First-principles data

compound, space group, system, theory, remark, result
W3Se4Te2, P-3m1, -, DFT (LDA), -, density of states N(E) averaged over approximately EF ± 0.2 eV 0.314 states/eV per atom
Cu3 Mo1, P63/mmc, -, BEEF-vdW, -, density of states N(E) averaged over approximately EF ± 0.2 eV 0.854 states/eV per atom
Si7C, Amm2, -2% biaxial strain in the (010) plane, DFT-PBEsol, -, density of states N(E) averaged over approximately EF ± 0.2 eV 0.139 states/eV per atom; strain energy Es 7.942 meV/atom; ⟨σ∥⟩ (tension positive) -3.552 GPa
WC-type molybdenum mononitride, P-6m2, shear strain of +2.25% between the [1-100] and [11-20] directions, SCAN+rVV10, -, density of states N(E) averaged over approximately EF ± 0.2 eV 0.524 states/eV per atom; mean Fermi velocity ⟨vF⟩ 6.583 10⁵ m/s; strain energy Es 3.735 meV/atom; shearing stress (τ) 5.256 GPa
Mn3 Mo1, Immm, -2.4% biaxial (001) strain at constant perpendicular cell length, TM, -, density of states N(E) averaged over approximately EF ± 0.2 eV 1.124 states/eV per atom; mean Fermi velocity ⟨vF⟩ 2.773 10⁵ m/s; spin polarization around the Fermi energy 44.66 %; highest spin moment of any atom 1.634 μB
HfZn3, Pm-3m, -, SOGGA, -, density of states N(E) averaged over approximately EF ± 0.2 eV 0.598 states/eV per atom; mean Fermi velocity ⟨vF⟩ 4.828 10⁵ m/s; G_VRH 51.83 GPa; E_VRH 135.7 GPa; stiffness matrix element C11 150.4 GPa; stiffness matrix element C12 103.1 GPa
Y3PdMg2, P4/mmm, -, DFT-PBEsol, -, density of states N(E) averaged over approximately EF ± 0.2 eV 0.834 states/eV per atom; G_VRH 24.65 GPa; E_VRH 64.31 GPa; stiffness matrix element C11 90.05 GPa; stiffness matrix element C12 47.41 GPa; stiffness matrix element C13 44.44 GPa
Al2 Ga1 W1, I4/mmm, -, DFT-PBEsol, -, density of states N(E) averaged over approximately EF ± 0.2 eV 0.660 states/eV per atom; mean Fermi velocity ⟨vF⟩ 3.741 10⁵ m/s
C4 Nb1 V3, Pmmm, -, hybrid DFT (HSE06), -, density of states N(E) averaged over approximately EF ± 0.2 eV 0.380 states/eV per atom
Ti4CAs2N, P-3m1, -, r2SCAN+SOC, -, density of states N(E) averaged over approximately EF ± 0.2 eV 0.480 states/eV per atom
A15 trichromium silicide, -, -2.4% (110) biaxial strain, v2-sregTM, -, density of states N(E) averaged over approximately EF ± 0.2 eV 0.655 states/eV per atom
Al5 Sr1, F-43m, fixed SrMg5 cell, DFT-PBEsol, doubtful, density of states N(E) averaged over approximately EF ± 0.2 eV 0.601 states/eV per atom
HfZrC, P3m1, -, hybrid DFT (HSE06), -, density of states N(E) averaged over approximately EF ± 0.2 eV 0.452 states/eV per atom; mean Fermi velocity ⟨vF⟩ 4.252 10⁵ m/s
In2SnPb, I-4m2, +1% uniaxial strain along [010], DFT-PBEsol, -, density of states N(E) averaged over approximately EF ± 0.2 eV 0.531 states/eV per atom
Mg1 Ta1 Ti2, Cmmm, -, optB88-vdW, -, density of states N(E) averaged over approximately EF ± 0.2 eV 1.139 states/eV per atom; mean Fermi velocity ⟨vF⟩ 2.507 10⁵ m/s
Ba1 In1 Sn1 Zn1, R3m, -, TM, -, density of states N(E) averaged over approximately EF ± 0.2 eV 0.476 states/eV per atom; mean Fermi velocity ⟨vF⟩ 5.253 10⁵ m/s